* ThAl4C4 [I4/m]: r²SCAN+rVV10 magnetic moment per atom 0.00 μ_B/atom
* NaAlSi [P4/nmm]: r²SCAN+rVV10 magnetic moment per atom 0.00 μ_B/atom
* VAs [Cmcm]: DFT-r2SCAN magnetic moment per atom 0.00 μ_B/atom
* CaCu5Sb [P21/m]: DFT-r2SCAN magnetic moment per atom 0.00 μ_B/atom
* FeBrCl [Pmm2]: r²SCAN+rVV10 magnetic moment per atom 0.00 μ_B/atom
* Cs2Ag3TeBr3 [Pmm2]: r²SCAN+rVV10 magnetic moment per atom 0.00 μ_B/atom
* Na3TaI2F6 [P-3]: DFT-r2SCAN magnetic moment per atom 0.00 μ_B/atom
* Na5Sr2Sb3 [I4/mmm]: DFT-r2SCAN magnetic moment per atom 0.00 μ_B/atom
* NdRu3B2 [P6/mmm]: DFT-r2SCAN (remark: 4f moments left out) magnetic moment per atom 0.00 μ_B/atom
* OsRh2Ir2 [P63/mmc]: DFT-r2SCAN magnetic moment per atom 0.00 μ_B/atom
* HfSi2 [Cmmm]: DFT-r2SCAN magnetic moment per atom 0.00 μ_B/atom
* Rb3Cu3As2 [R-3m]: r²SCAN+rVV10 magnetic moment per atom 0.00 μ_B/atom
* PaPt3Ge [P4mm]: DFT-r2SCAN (remark: the magnetic order is undecided) magnetic moment per atom 0.05 μ_B/atom
* hexagonal La2O2S: DFT-r2SCAN magnetic moment per atom 0.00 μ_B/atom
* Au3InPb [P21/c]: DFT-r2SCAN magnetic moment per atom 0.00 μ_B/atom
* GdCuO2 [R-3m]: DFT-r2SCAN magnetic moment per atom 0.00 μ_B/atom
* Li4CaCdO4 [P2/m]: DFT-r2SCAN magnetic moment per atom 0.00 μ_B/atom
* ZrZn2Al [Fm-3m]: DFT-PBE magnetic moment per atom 0.00 μ_B/atom
* LaMgSnF [P4/nmm]: DFT-r2SCAN magnetic moment per atom 0.00 μ_B/atom
* Sr4MgRe2O12 [P-1]: DFT-r2SCAN magnetic moment per atom 0.00 μ_B/atom
* LiCaRu4As4 [P4mm]: DFT-r2SCAN magnetic moment per atom 0.00 μ_B/atom
* ScCo6P4 [P-6m2]: DFT-r2SCAN magnetic moment per atom 0.00 μ_B/atom
* CaCdN [P4/nmm]: DFT-r2SCAN magnetic moment per atom 0.00 μ_B/atom
* Fe2TiSi [Fm-3m]: r²SCAN+rVV10 magnetic moment per atom 0.00 μ_B/atom